Formula	Space group	Case	Theory	Remark	Result
rhombohedral Sc2ZnO4	R3m, rhombohedral	Ti-on-Sc substitution (TiSc) (4-fold site), 1 in 8	DFT-HSE06	-	total spin magnetic moment of the cell 1 μB; largest local magnetic moment (spin contribution) 0.871 μB
cubic Cs2PoAt6(111)	Fm-3m, cubic	6.9 Å film	DFT-PBEsol	-	CBM depth below vacuum 4.2 eV
orthorhombic Ta2Pd(001)	Fmmm, orthorhombic	12.8 Å film	optB88-vdW	-	density of electronic states g(E) within roughly 0.2 eV on either side of the Fermi level 0.985 states/eV per atom
tetragonal ordered CoIn0.2Al0.8(110)	P4/mmm, tetragonal	4.0 Å film	DFT-HSE06	-	density of electronic states g(E) within roughly 0.2 eV on either side of the Fermi level 0.258 states/eV per atom; spin polarization near the Fermi level -16.28 %; largest local magnetic moment (spin contribution) 1.776 μB
monoclinic ordered Si3.5Ge2.5C	C2, monoclinic	neutral C vacancy (VC), 56-atom cell	DFT-HSE06	-	mean radial displacement of the defect's first coordination shell (positive outward) -0.091 Å; maximum atomic displacement in the host lattice 0.423 Å
MgRh2Zn3	P21/m	-	DFT-HSE06	doubtful: it includes the strain energy of another functional's geometry	formation enthalpy -0.5 eV/atom
Hf2MnB2	P4/mbm	-	DFT-PBEsol	-	density of electronic states g(E) within roughly 0.2 eV on either side of the Fermi level 0.349 states/eV per atom; G_Hill 163.9 GPa; Young's modulus (Voigt–Reuss–Hill average) 394.8 GPa; c11 394.3 GPa; c12 141.7 GPa; c13 129.5 GPa
Ta2Co2AlSb	I-42d	(110) surface, 8.2 Å film	DFT-PBEsol	-	workfunction 4.4 eV
monoclinic Au5Ag2(100)	C2/c, monoclinic	12.8 Å film	DFT-PBEsol	-	surface energy σ 1.3 J m⁻²
orthorhombic Nb12MoAl3	Pmmm, orthorhombic	Ga-on-Al substitution (GaAl) (site 1 of 2), 1 in 6	r²SCAN+SOC	-	substitutional energy -0.1 eV
hexagonal Nb2NiAl3	P6_3/mmc, hexagonal	-	DFT-r2SCAN	-	lattice parameter a 5.126 Å; length of lattice vector c 7.795 Å; ρ 6.093 g/cc; average distance from each atom to its closest neighbor 2.571 Å; minimum nearest-neighbour distance 2.452 Å
rhombohedral Sr4Pt2Au(10-11)	R-3m, rhombohedral	8.8 Å film	r²SCAN+rVV10	-	workfunction 2.7 eV
rhombohedral La8As3P3N	R-3m, rhombohedral	neutral As on the P site (AsP), 30-atom cell, from the pure elements	r²SCAN+SOC	doubtful: it includes the strain energy of another functional's geometry	defect formation enthalpy ΔHf 0.0 eV
Na3Ba3As2Bi	-	(10-10) film, about 7 Å thick (on the ordered crystal's own axes), with Sr for the outermost Ba	DFT-HSE06	-	ionization energy 2.8 eV
orthorhombic indium monosulfide (InS)	Pnnm, orthorhombic	Si-on-S substitution (SiS), 1 in 16	DFT-HSE06	doubtful: it includes the strain energy of another functional's geometry	substitutional energy 2.7 eV
orthorhombic Ca2PtP(010)	Amm2, orthorhombic	4.3 Å film	SevenNet-l3i5 (machine-learned potential)	-	surface energy σ 0.7 J m⁻²
TiIrPt	P63/mmc	(11-20) surface, 8.7 Å film	DFT-HSE06	-	calculated bandgap 0.0 eV
tetragonal ordered ZnS0.4Se0.2Te0.4	I-4m2, tetragonal	-	DFT-HSE06	-	mean atomic volume 24 Å^3/atom
CuGaSi2O6	R3	neutral Cu-on-Ga antisite, 40-atom cell	DFT-r2SCAN	-	mean radial displacement of the defect's first coordination shell (positive outward) 0.108 Å; maximum atomic displacement in the host lattice 0.214 Å
tetragonal ordered Cd0.2Hg0.8Se0.8Te0.2(100)	I-4m2, tetragonal	6.6 Å film	vdW-DF-cx	-	calculated min. direct gap 0.457 eV
rhombohedral Ca4Ni	R-3m, rhombohedral	Co-on-Ni substitution (CoNi), 1 in 7	DFT (LDA)	-	density of electronic states g(E) within roughly 0.4 eV on either side of the Fermi level 0.762 states/eV per atom
hexagonal Sc3FeGa3Sn2(10-10)	P-62m, hexagonal	6.0 Å film	DFT-r2SCAN	-	average distance from each atom to its closest neighbor 2.600 Å; distance between the top and bottom atomic planes of the slab 4.588 Å; minimum nearest-neighbour distance 2.421 Å
AgCuGa4	P4/mmm	Zn substituting for Ag, 1 in 4	TM	-	density of electronic states g(E) within roughly 0.4 eV on either side of the Fermi level 0.301 states/eV per atom
hexagonal MnFe3(0001)	P6_3/mmc, hexagonal	5.8 Å film	DFT-HSE06	-	workfunction 4.6 eV
perovskite zinc metagermanate	Pnma, orthorhombic	Co-on-Ge substitution (CoGe), 1 in 8	vdW-DF2	doubtful: it includes the strain energy of another functional's geometry	substitutional energy 1.3 eV
orthorhombic CsK2I2Br	Cmmm, orthorhombic	-	DFT-HSE06	-	calculated bandgap 4.8 eV
monoclinic IrCuO3	C2/m, monoclinic	-	DFT-r2SCAN	-	formation enthalpy -0.7 eV/atom
Cd3PI3	Pm	As substituting for P, 1 in 4	PBEsol+D3(BJ)	doubtful: it includes the strain energy of another functional's geometry	substitutional energy 0.1 eV
pyrochlore-type indium disilicate	-	Nb-on-Si substitution (NbSi), 1 in 8	DFT-PBEsol	-	substitutional energy 1.6 eV
VSn2	-	(0001) film, about 7 Å thick, with Pb for the outermost Sn	HSE12s	doubtful	density of electronic states g(E) within roughly 0.2 eV on either side of the Fermi level 0.384 states/eV per atom; spin polarization near the Fermi level -40.75 %
Ag2In	-	thin film exposing the (101) face, about 8 Å thick ({610} on the underlying cubic axes)	DFT-HSE06	-	density of electronic states g(E) within roughly 0.2 eV on either side of the Fermi level 0.330 states/eV per atom
orthorhombic SrPd2Al(010)	Pmmn, orthorhombic	13.7 Å film	DFT (LDA)	-	calculated bandgap 0.0 eV